Simulation summary

Formula  Case  Method  Remark  Result
a-In-Ga-O (cation ratio In:Ga = 1:2)  O atom (bonded to 2 In and 1 Ga; 3.34 Å from the defect) at an O vacancy (charge 0; the missing O was bonded to 2 In and 2 Ga; nearest metals Ga at 1.5 Å, In at 1.8 Å, In at 2.2 Å, Ga at 2.5 Å and Ga at 3.7 Å)  r2SCAN  such values missed their lab check; a learned potential made the glass  nuclear quadrupole coupling constant C_Q of ¹⁷O 4.82 MHz; EFG asymmetry parameter η 0.29
amorphous oxide with a metal composition of In:Ga:Zn = 2:3:1  O atom (neighbours Ga at 1.86 Å (which has 4 O), Zn at 2.15 Å (5 O), In at 2.19 Å (5 O), In at 2.23 Å (6 O); 3.33 Å from the defect) at an O vacancy (charge 0; the missing O was bonded to 2 In and 2 Ga; nearest metals Ga at 1.7 Å, In at 1.9 Å, Ga at 2.6 Å, In at 2.7 Å and Ga at 3.6 Å)  r2SCAN  such values missed their lab check; a learned potential made the glass  nuclear quadrupole coupling constant C_Q of ¹⁷O -2.87 MHz; EFG asymmetry parameter η 0.37
a-Ga-Zn-O (cation ratio Ga:Zn = 1:1)  O atom (bonded to 2 Ga and 1 Zn at 1.83 to 1.94 Å), non-defective cell, melt-quench realization 4  HSE06 on r2SCAN geometries  such values missed their lab check; a learned potential made the glass  nuclear quadrupole coupling constant C_Q of ¹⁷O 5.19 MHz
a-In-Ga-O (cation ratio In:Ga = 1:1)  O atom (bonded to 3 Ga; 3.69 Å from the defect) at interstitial H (charge -1; as H on metal; nearest metals Ga at 1.7 Å, Ga at 2.0 Å, In at 3.1 Å, In at 3.1 Å and In at 3.3 Å)  LAK on r2SCAN geometries  such values missed their lab check; a learned potential made the glass; usually not the lowest form at this charge  nuclear quadrupole coupling constant C_Q of ¹⁷O 4.71 MHz
amorphous oxide with a metal composition of In:Ga:Zn = 1:4:1  O atom (of a hydroxyl; neighbours Ga at 1.89 Å (which has 5 O), Ga at 1.90 Å (4 O); H at 1.002 Å; 1.0 Å from the defect) at interstitial H (charge -1; as a hydroxyl; nearest metals Ga at 2.3 Å, Ga at 2.4 Å, Ga at 2.6 Å, Ga at 2.7 Å and Ga at 2.8 Å)  r2SCAN  such values missed their lab check; a learned potential made the glass; metals trap two of the electrons, and in HSE06 such forms are almost never as stable as charge +1; includes a lasting rearrangement of the glass  nuclear quadrupole coupling constant C_Q of ¹⁷O 5.77 MHz; EFG asymmetry parameter η 0.46
amorphous Ga2O3  O atom (bonded to 3 Ga at 1.83 to 2.03 Å), defect-free, quenched sample 5  r2SCAN  such values missed their lab check; a learned potential made the glass  nuclear quadrupole coupling constant C_Q of ¹⁷O 4.76 MHz; EFG asymmetry parameter η 0.49
amorphous In-Ga-Zn oxide (In:Ga:Zn = 3:2:1)  O atom (bonded to 3 In and 1 Ga; 2.99 Å from the defect) at interstitial H (charge -1; as a hydroxyl; nearest metals In at 2.6 Å, Zn at 2.6 Å, In at 2.7 Å, Ga at 2.8 Å and Ga at 3.0 Å)  LAK on r2SCAN geometries  such values missed their lab check; a learned potential made the glass; it may ionize in a larger cell; metals trap two of the electrons, and in HSE06 such forms are almost never as stable as charge +1  nuclear quadrupole coupling constant C_Q of ¹⁷O 2.38 MHz
a-In-Ga-O (cation ratio In:Ga = 1:5)  O atom (bonded to 3 Ga; 2.46 Å from the defect) at interstitial H (charge -1; as a hydroxyl; nearest metals Ga at 2.4 Å, Ga at 2.5 Å, Ga at 2.5 Å, Ga at 2.7 Å and Ga at 2.8 Å)  r2SCAN  such values missed their lab check; a learned potential made the glass; metals trap two of the electrons, and in HSE06 such forms are almost never as stable as charge +1  nuclear quadrupole coupling constant C_Q of ¹⁷O 4.01 MHz; EFG asymmetry parameter η 0.51
a-In-Ga-O (cation ratio In:Ga = 3:1)  O atom (bonded to 3 In; to 3 In and 1 Ga without the defect; 3.95 Å from the defect) at an O vacancy (charge +2; the missing O was bonded to 3 In and 1 Ga; nearest metals In at 2.1 Å, In at 2.2 Å, In at 2.6 Å, Ga at 2.6 Å and In at 3.6 Å)  r2SCAN  such values missed their lab check; a learned potential made the glass  nuclear quadrupole coupling constant C_Q of ¹⁷O 3.89 MHz; EFG asymmetry parameter η 0.56
a-In-Zn-O (cation ratio In:Zn = 1:3)  O atom (bonded to 1 In and 3 Zn; 2.81 Å from the defect) at interstitial H (charge -1; as H on metal; nearest metals Zn at 1.6 Å, Zn at 1.9 Å, In at 2.2 Å, Zn at 3.0 Å and Zn at 3.1 Å)  LAK on r2SCAN geometries  such values missed their lab check; a learned potential made the glass; usually not the lowest form at this charge; the sign means little, as η is near 1  nuclear quadrupole coupling constant C_Q of ¹⁷O 1.89 MHz
a-In-Ga-O (cation ratio In:Ga = 2:1)  O atom (bonded to 3 In and 1 Ga at 2.07 to 2.30 Å), non-defective cell, melt-quench realization 5  r2SCAN  such values missed their lab check; a learned potential made the glass  nuclear quadrupole coupling constant C_Q of ¹⁷O 2.72 MHz; EFG asymmetry parameter η 0.73
a-Ga-Zn-O (cation ratio Ga:Zn = 1:5)  O atom (bonded to 2 Ga and 1 Zn; 3.32 Å from the defect) at an O vacancy with one H 2.5 Å away (charge -1; as H on metal; the missing O was bonded to 1 Ga and 3 Zn; the metals nearest to the vacant site are Ga at 1.6 Å, Zn at 1.6 Å, Zn at 1.7 Å, Zn at 2.5 Å and Ga at 3.2 Å)  r2SCAN  such values missed their lab check; a learned potential made the glass; metals trap two of the electrons, and in HSE06 such forms are almost never as stable as charge +1  nuclear quadrupole coupling constant C_Q of ¹⁷O 4.92 MHz; EFG asymmetry parameter η 0.48
amorphous In-Ga-Zn oxide (In:Ga:Zn = 4:1:1)  O atom (bonded to 3 In and 1 Zn at 2.04 to 2.27 Å), defect-free, quenched sample 7  HSE06 on r2SCAN geometries  such values missed their lab check; a learned potential made the glass  nuclear quadrupole coupling constant C_Q of ¹⁷O 2.15 MHz
a-Ga-Zn-O (cation ratio Ga:Zn = 2:1)  O atom (bonded to 2 Ga and 1 Zn; 2.89 Å from the defect) at interstitial H (charge -1; as a hydroxyl; nearest metals Ga at 2.4 Å, Ga at 2.4 Å, Ga at 2.6 Å, Ga at 2.9 Å and Ga at 3.0 Å)  r2SCAN  such values missed their lab check; a learned potential made the glass; metals trap two of the electrons; includes a lasting rearrangement of the glass  nuclear quadrupole coupling constant C_Q of ¹⁷O 4.18 MHz; EFG asymmetry parameter η 0.30
amorphous oxide with a metal composition of In:Ga:Zn = 1:3:2  O atom (bonded to 2 Ga and 1 Zn; 3.01 Å from the defect) at an O vacancy holding one H (charge +1; as H on metal; the missing O was bonded to 1 Ga and 3 Zn; nearest metals Zn at 1.9 Å, Zn at 1.9 Å, Ga at 2.4 Å, Zn at 3.0 Å and Ga at 3.4 Å)  r2SCAN  such values missed their lab check; a learned potential made the glass  nuclear quadrupole coupling constant C_Q of ¹⁷O 6.09 MHz; EFG asymmetry parameter η 0.41
amorphous In-Ga-Zn oxide (In:Ga:Zn = 5:1:6)  O atom (bonded to 3 In; 3.03 Å from the defect) at an O vacancy (charge +2; the missing O was bonded to 3 In; nearest metals In at 2.1 Å, In at 2.3 Å, In at 2.4 Å, In at 3.0 Å and In at 3.2 Å)  r2SCAN  such values missed their lab check; a learned potential made the glass  nuclear quadrupole coupling constant C_Q of ¹⁷O 5.82 MHz; EFG asymmetry parameter η 0.20
amorphous In-Ga-Zn oxide (In:Ga:Zn = 2:1:2)  O atom (bonded to 1 In, 1 Ga and 1 Zn; 3.07 Å from the defect) at interstitial H (charge -1; as a hydroxyl; nearest metals Zn at 2.4 Å, In at 2.5 Å, Zn at 2.6 Å, Zn at 3.0 Å and In at 3.0 Å)  LAK on r2SCAN geometries  such values missed their lab check; a learned potential made the glass; it may ionize in a larger cell; metals trap two of the electrons, and in HSE06 such forms are almost never as stable as charge +1; includes a lasting rearrangement of the glass  nuclear quadrupole coupling constant C_Q of ¹⁷O -3.42 MHz
amorphous In-Ga-Zn oxide (In:Ga:Zn = 1:1:4)  O atom (bonded to 1 In, 1 Ga and 2 Zn; 3.21 Å from the defect) at an O vacancy (charge 0; the missing O was bonded to 1 Ga and 2 Zn; nearest metals Ga at 1.5 Å, Zn at 1.7 Å, Zn at 2.2 Å, Zn at 3.1 Å and Zn at 3.2 Å)  HSE06 on r2SCAN geometries  such values missed their lab check; a learned potential made the glass  nuclear quadrupole coupling constant C_Q of ¹⁷O -2.07 MHz
a-Ga-Zn-O (cation ratio Ga:Zn = 5:1)  O atom (bonded to 3 Ga; 2.77 Å from the defect) at interstitial H (charge -1; as a hydroxyl; nearest metals Ga at 2.4 Å, Ga at 2.5 Å, Ga at 2.9 Å, Ga at 3.0 Å and Ga at 3.2 Å)  r2SCAN  such values missed their lab check; a learned potential made the glass; metals trap two of the electrons; includes a lasting rearrangement of the glass  nuclear quadrupole coupling constant C_Q of ¹⁷O 5.03 MHz; EFG asymmetry parameter η 0.16
amorphous oxide with a metal composition of In:Ga:Zn = 3:1:1  O atom (bonded to 2 In and 2 Zn; 3.75 Å from the defect) at an O vacancy (charge +2; the missing O was bonded to 2 In, 1 Ga and 1 Zn; nearest metals Zn at 2.3 Å, In at 2.5 Å, In at 2.7 Å, Ga at 2.9 Å and In at 3.1 Å)  HSE06 on r2SCAN geometries  such values missed their lab check; a learned potential made the glass  nuclear quadrupole coupling constant C_Q of ¹⁷O 3.07 MHz
a-In-Zn-O (cation ratio In:Zn = 5:1)  O atom (bonded to 3 In and 1 Zn; 3.10 Å from the defect) at interstitial H (charge -1; as a hydroxyl; nearest metals Zn at 2.6 Å, In at 2.6 Å, In at 2.7 Å, In at 2.8 Å and In at 2.8 Å)  r2SCAN  such values missed their lab check; a learned potential made the glass; it may ionize in a larger cell; metals trap two of the electrons, and in HSE06 such forms are almost never as stable as charge +1; includes a lasting rearrangement of the glass  nuclear quadrupole coupling constant C_Q of ¹⁷O 2.81 MHz; EFG asymmetry parameter η 0.89
amorphous oxide with a metal composition of In:Ga:Zn = 1:3:6  O atom (neighbours Ga at 1.81 Å (which has 3 O), Ga at 1.88 Å (4 O), Zn at 1.98 Å (4 O); 2.61 Å from the defect) at an O vacancy holding two H (charge 0; as two H on metals; the missing O was bonded to 2 Ga and 1 Zn; nearest metals Ga at 1.8 Å, Ga at 1.9 Å, Zn at 2.5 Å, Ga at 2.6 Å and Zn at 3.2 Å)  r2SCAN  such values missed their lab check; a learned potential made the glass  nuclear quadrupole coupling constant C_Q of ¹⁷O 5.04 MHz; EFG asymmetry parameter η 0.33
In2O3 in the amorphous state  O atom (bonded to 3 In; 2.44 Å from the defect) at an O vacancy (charge +2; the missing O was bonded to 3 In; nearest metals In at 2.1 Å, In at 2.2 Å, In at 2.4 Å, In at 2.8 Å and In at 3.3 Å)  LAK on r2SCAN geometries  such values missed their lab check; a learned potential made the glass  nuclear quadrupole coupling constant C_Q of ¹⁷O 5.30 MHz
a-In-Zn-O (cation ratio In:Zn = 1:2)  O atom (bonded to 1 In and 3 Zn; to 2 In and 2 Zn without the defect; 2.00 Å from the defect) at an O vacancy (charge +2; the missing O was bonded to 5 Zn; nearest metals Zn at 2.0 Å, Zn at 2.1 Å, Zn at 2.1 Å, Zn at 2.5 Å and Zn at 2.5 Å)  LAK on r2SCAN geometries  such values missed their lab check; a learned potential made the glass; includes a lasting rearrangement of the glass; the sign means little, as η is near 1  nuclear quadrupole coupling constant C_Q of ¹⁷O -2.16 MHz